Simulation summary

| formula | case | functional | remark | result |
|---|---|---|---|---|
| SiOCH, modeled as methylated amorphous SiO₂ with 2.8 Si-CH₃ and 1.4 OH per nm² | butylphosphonic acid adsorbed, 1.45 nm² of surface per supercell | transition-state theory on rev-vdW-DF2//r2SCAN+rVV10 | not checked against measurements; one patch of a glass that a learned potential made; the slab may have a lower form | Arrhenius activation energy Ea,des for desorption of the intact molecule, T = 250 °C 1.10 eV; log10(k_des/s⁻¹) for molecular desorption at 150 °C 6.4; log10(k_des/s⁻¹) for molecular desorption at 250 °C 8.9; log10(k_des/s⁻¹) for molecular desorption at 350 °C 10.6; log10(k_des/s⁻¹) for molecular desorption at 450 °C 11.8 |
| amorphous Si3N4 with 4.3 NH2 and 4.3 NH per nm² | RuO4 adsorbed on a full inhibitor layer of methanesulfonic acid (bound by MeSO3H + NH2* → CH3SO3* + NH3; 3.4 per nm²), less one molecule per cell,, 1.16 nm² cell | transition-state theory on r2SCAN+rVV10 | not checked against measurements; one patch of a glass that a learned potential made; the slab has a lower form; with estimated vibrations | Arrhenius activation energy Ea,des for desorption of the intact molecule, T = 250 °C 0.60 eV; log10 of the prefactor of molecular desorption in s⁻¹ at 250 °C 15.4; log10(k_des/s⁻¹) for molecular desorption at 150 °C 8.2; log10(k_des/s⁻¹) for molecular desorption at 250 °C 9.6; log10(k_des/s⁻¹) for molecular desorption at 350 °C 10.5 |
| clean (0001) surface of cobalt | MoCl5 adsorbed on a full inhibitor layer of aniline (bound by aniline → C6H6N* + ½ H2; 2.0 per nm²), less one molecule per cell,, 1.47 nm² of surface per supercell | transition-state theory on r2SCAN+rVV10 | not checked against measurements; with estimated vibrations | Arrhenius activation energy Ea,des for desorption of the intact molecule, T = 400 °C 4.97 eV; log10 of the prefactor of molecular desorption in s⁻¹ at 400 °C 17.9; log10(k_des/s⁻¹) for molecular desorption at 250 °C -30.0; log10(k_des/s⁻¹) for molecular desorption at 400 °C -19.3; log10(k_des/s⁻¹) for molecular desorption at 550 °C -12.5 |
| amorphous WO₃ with 4.1 OH/nm² (model of the native oxide on W) | butanethiol adsorbed, 1.46 nm² of surface per supercell | transition-state theory on rev-vdW-DF2//r2SCAN+rVV10 | not checked against measurements; one patch of a glass that a learned potential made | Arrhenius activation energy Ea,des for desorption of the intact molecule, T = 250 °C 0.71 eV; log10(k_des/s⁻¹) for molecular desorption at 150 °C 8.8; log10(k_des/s⁻¹) for molecular desorption at 250 °C 10.4; log10(k_des/s⁻¹) for molecular desorption at 350 °C 11.5; log10(k_des/s⁻¹) for molecular desorption at 450 °C 12.3 |
| adsorbate-free amorphous HfO₂ | HfCl4 adsorbed, 1.19 nm² of surface per supercell | transition-state theory on ωB97M-V//r2SCAN+rVV10 | not checked against measurements; one patch of a glass that a learned potential made; the adsorbed molecule has a nearly broken bond | Arrhenius activation energy Ea,des for desorption of the intact molecule, T = 250 °C 3.85 eV; log10(k_des/s⁻¹) for molecular desorption at 150 °C -28.6; log10(k_des/s⁻¹) for molecular desorption at 250 °C -19.9; log10(k_des/s⁻¹) for molecular desorption at 350 °C -13.9; log10(k_des/s⁻¹) for molecular desorption at 450 °C -9.7 |
| clean (110) surface of tungsten | bis(cyclopentadienyl)dihydridomolybdenum adsorbed on a full inhibitor layer of butanethiol (bound by BuSH → C4H9* + S* + ½ H2; 2.7 per nm²), less one molecule per cell,, 1.48 nm² of surface per supercell | transition-state theory on rev-vdW-DF2//r2SCAN+rVV10 | not checked against measurements; with estimated vibrations | Arrhenius activation energy Ea,des for desorption of the intact molecule, T = 250 °C 2.62 eV; log10(k_des/s⁻¹) for molecular desorption at 150 °C -13.3; log10(k_des/s⁻¹) for molecular desorption at 250 °C -7.3; log10(k_des/s⁻¹) for molecular desorption at 350 °C -3.3 |
| hydroxylated monoclinic ZrO₂ (-111) surface with a bridging OH density of 4.5 nm⁻² | H2O adsorbed on a full inhibitor layer of 3-hexyne (bound by hexyne + H* → C6H11*; 3.0 per nm²), 1.33 nm² of surface per supercell | transition-state theory on rev-vdW-DF2//r2SCAN+rVV10 | r2SCAN+rVV10 missed its lab check on layers' densities and losses | Arrhenius activation energy Ea,des for desorption of the intact molecule, T = 250 °C 1.01 eV; log10(k_des/s⁻¹) for molecular desorption at 150 °C 4.9; log10(k_des/s⁻¹) for molecular desorption at 250 °C 7.2; log10(k_des/s⁻¹) for molecular desorption at 350 °C 8.7; log10(k_des/s⁻¹) for molecular desorption at 450 °C 9.8 |
| clean (0001) surface of ruthenium | bis(acetylacetonato)dicarbonylruthenium adsorbed on a full inhibitor layer of aniline (bound by aniline → C6H6N* + ½ H2; 1.9 per nm²), less one molecule per cell,, 1.57 nm² of surface per supercell | transition-state theory on rev-vdW-DF2//r2SCAN+rVV10 | not checked against measurements; with estimated vibrations | Arrhenius activation energy Ea,des for desorption of the intact molecule, T = 250 °C 2.61 eV; log10(k_des/s⁻¹) for molecular desorption at 150 °C -10.7; log10(k_des/s⁻¹) for molecular desorption at 250 °C -4.7; log10(k_des/s⁻¹) for molecular desorption at 350 °C -0.7 |
| bare TiN(100) surface | dicarbonyl(methylcyclopentadienyl)(nitrosyl)molybdenum adsorbed, 1.16 nm² of surface per supercell | transition-state theory on r2SCAN+rVV10 | not checked against measurements | Arrhenius activation energy Ea,des for desorption of the intact molecule, T = 250 °C 2.91 eV; log10 of the prefactor of molecular desorption in s⁻¹ at 250 °C 20.6; log10(k_des/s⁻¹) for molecular desorption at 150 °C -14.1; log10(k_des/s⁻¹) for molecular desorption at 250 °C -7.4; log10(k_des/s⁻¹) for molecular desorption at 350 °C -2.9; log10(k_des/s⁻¹) for molecular desorption at 450 °C 0.3 |
| clean (110) surface of molybdenum | Mo(CO)6 adsorbed on a full inhibitor layer of CF3COOH (bound by CF3COOH → C2OF3* + O* + ½ H2; 3.9 per nm²), less one molecule per cell,, 1.54 nm² of surface per supercell | transition-state theory on optB88-vdW//r2SCAN+rVV10 | not checked against measurements; with estimated vibrations | Arrhenius activation energy Ea,des for desorption of the intact molecule, T = 250 °C 0.77 eV; log10(k_des/s⁻¹) for molecular desorption at 150 °C 7.2; log10(k_des/s⁻¹) for molecular desorption at 250 °C 9.0; log10(k_des/s⁻¹) for molecular desorption at 350 °C 10.2 |
| amorphous InGaZnO4 with 6.9 OH per nm² | HfCl4 adsorbed on a full inhibitor layer of aniline (bound by aniline + OH* → C6H6N* + H2O; 4.3 per nm²), less one molecule per cell,, 1.16 nm² cell | transition-state theory on optB88-vdW//r2SCAN+rVV10 | not checked against measurements; one patch of a glass that a learned potential made; the slab has a lower form; with estimated vibrations | Arrhenius activation energy Ea,des for desorption of the intact molecule, T = 250 °C 1.32 eV; log10(k_des/s⁻¹) for molecular desorption at 150 °C 3.3; log10(k_des/s⁻¹) for molecular desorption at 250 °C 6.3; log10(k_des/s⁻¹) for molecular desorption at 350 °C 8.4 |
| amorphous TiO₂ with 4.1 OH/nm² | tricarbonyl(trimethylenemethane)ruthenium adsorbed on a full inhibitor layer of ethanol (bound by EtOH + OH* → C2H5O* + H2O; 4.1 per nm²), 1.46 nm² of surface per supercell | transition-state theory on optB88-vdW//r2SCAN+rVV10 | not checked against measurements; one patch of a glass that a learned potential made; with estimated vibrations | Arrhenius activation energy Ea,des for desorption of the intact molecule, T = 250 °C 0.73 eV; log10(k_des/s⁻¹) for molecular desorption at 150 °C 8.8; log10(k_des/s⁻¹) for molecular desorption at 250 °C 10.5; log10(k_des/s⁻¹) for molecular desorption at 350 °C 11.6 |
| amorphous Ta₂O₅ with 4.7 OH/nm² | tricarbonyl(trimethylenemethane)ruthenium adsorbed on a full inhibitor layer of acetic acid (bound by AcOH + OH* → C2H3O2* + H2O; 3.9 per nm²), less one molecule per cell,, 1.27 nm² of surface per supercell | transition-state theory on r2SCAN+rVV10 | not checked against measurements; one patch of a glass that a learned potential made; the slab has a lower form; with estimated vibrations | Arrhenius activation energy Ea,des for desorption of the intact molecule, T = 250 °C 1.04 eV; log10 of the prefactor of molecular desorption in s⁻¹ at 250 °C 17.6; log10(k_des/s⁻¹) for molecular desorption at 150 °C 5.1; log10(k_des/s⁻¹) for molecular desorption at 250 °C 7.5; log10(k_des/s⁻¹) for molecular desorption at 350 °C 9.1 |
| clean (111) surface of copper | methoxo(methyl)bis(methylcyclopentadienyl)hafnium adsorbed on a full inhibitor layer of acetylacetone (enol) (bound by Hacac → C5H7O2* + ½ H2; 2.7 per nm²), less one molecule per cell,, 1.48 nm² of surface per supercell | transition-state theory on optB88-vdW//r2SCAN+rVV10 | not checked against measurements; with estimated vibrations | Arrhenius activation energy Ea,des for desorption of the intact molecule, T = 250 °C 1.22 eV; log10(k_des/s⁻¹) for molecular desorption at 150 °C 4.2; log10(k_des/s⁻¹) for molecular desorption at 250 °C 7.0; log10(k_des/s⁻¹) for molecular desorption at 350 °C 8.8 |
| amorphous Al2O3 with 7.2 OH per nm² | MoO2Cl2 adsorbed on a full inhibitor layer of methanesulfonic acid (bound by MeSO3H + OH* → CH3SO3* + H2O; 3.6 per nm²), less one molecule per cell,, 1.11 nm² cell | transition-state theory on ωB97M-V//r2SCAN+rVV10 | not checked against measurements; one patch of a glass that a learned potential made; the slab has a lower form; with estimated vibrations | Arrhenius activation energy Ea,des for desorption of the intact molecule, T = 400 °C 1.22 eV; log10(k_des/s⁻¹) for molecular desorption at 250 °C 5.8; log10(k_des/s⁻¹) for molecular desorption at 400 °C 8.4; log10(k_des/s⁻¹) for molecular desorption at 550 °C 10.1 |
| wz-CoO(0001) with 5.7 bridging OH nm⁻², as a model of the native oxide on cobalt | MoO2Cl2 adsorbed on a full inhibitor layer of acetic acid (bound by AcOH + OH* → C2H3O2* + H2O; 5.7 per nm²), less one molecule per cell,, 1.40 nm² of surface per supercell | transition-state theory on HSE06-D3(BJ)//r2SCAN+rVV10 | not checked against measurements; with estimated vibrations | Arrhenius activation energy Ea,des for desorption of the intact molecule, T = 400 °C 1.78 eV; log10(k_des/s⁻¹) for molecular desorption at 250 °C 0.1; log10(k_des/s⁻¹) for molecular desorption at 400 °C 4.0; log10(k_des/s⁻¹) for molecular desorption at 550 °C 6.4 |